- initially clean a-Al₂O₃ after O → 2 Cl exchange at 5.4 O sites per nm², 1.11 nm² cell: r2SCAN+rVV10 (remark: a rebuilt layer, which a real surface needn't reach; one patch of a glass that a learned potential made) ΔV_vac relative to the unmodified surface, referenced to the bulk-like potential in the slab interior 1.25 eV
- Si(110)-H surface with 4.8 nm⁻² of additional adsorbed H on top of one H per top Si atom, 1.25 nm² cell: r2SCAN+rVV10 (remark: a rebuilt layer, which a real surface needn't reach; this method missed its lab check on level shifts) ΔV_vac relative to the unmodified surface, referenced to the bulk-like potential in the slab interior 0.06 eV
- hydroxyl-covered (111) facet of bixbyite-structured In₂O₃ carrying 3.4 bridged OH groups per square nanometer, after taking up 0.6 HF per square nanometer, 1.78 nm² cell: rev-vdW-DF2//r2SCAN+rVV10 ΔV_vac relative to the unmodified surface, referenced to the bulk-like potential in the slab interior 0.36 eV
- reconstruction of the clean β-phase Ga₂O₃ (010) face, after HBr adsorption (2.9 molecules nm⁻²), 1.37 nm² cell: RPBE//r2SCAN+rVV10 ΔV_vac relative to the unmodified surface, referenced to the bulk-like potential in the slab interior -0.04 eV
- silanol-terminated alpha-quartz SiO₂ (0001) surface (9.7 geminal OH/nm²) after a HCl uptake of 1.4 molecules/nm², 1.44 nm² cell: HSE06//r2SCAN+rVV10 ΔV_vac relative to the unmodified surface, referenced to the bulk-like potential in the slab interior 0.25 eV
- Si₀.₅Ge₀.₅(100)-(2×1), with one H on each dimer atom, after adsorbing 1.6 HF per nm², 1.23 nm² cell: rev-vdW-DF2//r2SCAN+rVV10 (remark: a rebuilt layer, which a real surface needn't reach; one random arrangement of the alloy; r2SCAN+rVV10 missed its lab check on level shifts) ΔV_vac relative to the unmodified surface, referenced to the bulk-like potential in the slab interior 0.19 eV
- structurally rearranged, initially clean (001) face of monoclinic HfO₂ that has adsorbed 2.8 HCl molecules per square nanometer, 1.05 nm² cell: HSE06//r2SCAN+rVV10 ΔV_vac relative to the unmodified surface, referenced to the bulk-like potential in the slab interior 0.09 eV
- 1L MoS₂, adsorbed fluorine at an areal density of 5.7 atoms/nm², 1.40 nm² cell: RPBE//r2SCAN+rVV10 (remark: a rebuilt layer, which a real surface needn't reach; its electronic state is in doubt) ΔV_vac relative to the unmodified surface, referenced to the bulk-like potential in the slab interior 0.60 eV
- rearranged configuration of a-Ta₂O₅ with surface OH after HF adsorption at 1.6 molecules/nm², 1.27 nm² cell: r2SCAN+rVV10 (remark: one patch of a glass that a learned potential made) ΔV_vac relative to the unmodified surface, referenced to the bulk-like potential in the slab interior 0.53 eV
- AlN(10-10), with one F on each top Al and one H on each top N, after adsorbing 6.5 HF per nm², 0.93 nm² cell: HSE06//r2SCAN+rVV10 (remark: a rebuilt layer, which a real surface needn't reach) ΔV_vac relative to the unmodified surface, referenced to the bulk-like potential in the slab interior -0.73 eV
- initially bare wurtzite ZnO(10-10), after replacing 3.0 O per nm² by S, 1.34 nm² cell: HSE06//r2SCAN+rVV10 ΔV_vac relative to the unmodified surface, referenced to the bulk-like potential in the slab interior 0.45 eV
- (0001) surface of GaN, three quarters of its topmost gallium atoms capped by OH and the remainder by H₂O, following adsorption of 3.8 HF per square nanometer, 1.05 nm² cell: rev-vdW-DF2//r2SCAN+rVV10 (remark: a rebuilt layer, which a real surface needn't reach; the polar slab has an unscreened field; the starting surface has a lower form) ΔV_vac relative to the unmodified surface, referenced to the bulk-like potential in the slab interior 0.67 eV
- initially bare monoclinic ZrO2(-111), after adsorbing 10.5 HCl per nm², 1.33 nm² cell: RPBE//r2SCAN+rVV10 (remark: a rebuilt layer, which a real surface needn't reach) ΔV_vac relative to the unmodified surface, referenced to the bulk-like potential in the slab interior 0.63 eV
- a rearranged form of amorphous Si3N4 with NH2 and NH, after adsorbing 5.2 HF per nm², 1.16 nm² cell: r2SCAN+rVV10 (remark: a rebuilt layer, which a real surface needn't reach; one patch of a glass that a learned potential made) ΔV_vac relative to the unmodified surface, referenced to the bulk-like potential in the slab interior 0.23 eV
- hydroxylated anatase TiO₂(001) with 4.7 terminal OH/nm² after adsorption of 1.6 HCl/nm², 1.28 nm² cell: RPBE//r2SCAN+rVV10 ΔV_vac relative to the unmodified surface, referenced to the bulk-like potential in the slab interior -0.10 eV
- H/diamond(100), coverage 19.8 H nm⁻², adsorbed on the clean 2×1 reconstruction with symmetric dimers, 1.01 nm² cell: RPBE//r2SCAN+rVV10 (remark: a rebuilt layer, which a real surface needn't reach; r2SCAN+rVV10 missed its lab check on level shifts; r2SCAN+rVV10's magnetism here may be an artefact) ΔV_vac relative to the unmodified surface, referenced to the bulk-like potential in the slab interior -2.72 eV
- bare buckled-dimer Ge(100), p(2×2) cell, following nitrogen adsorption to 3.1 × 10¹⁴ cm⁻², 1.28 nm² cell: r2SCAN+rVV10 (remark: a rebuilt layer, which a real surface needn't reach; this method missed its lab check on level shifts) ΔV_vac relative to the unmodified surface, referenced to the bulk-like potential in the slab interior -0.06 eV
- rearranged configuration of a-InGaZnO₄ with surface OH after HF adsorption at 3.4 molecules/nm², 1.16 nm² cell: RPBE//r2SCAN+rVV10 (remark: a rebuilt layer, which a real surface needn't reach; one patch of a glass that a learned potential made) ΔV_vac relative to the unmodified surface, referenced to the bulk-like potential in the slab interior 0.57 eV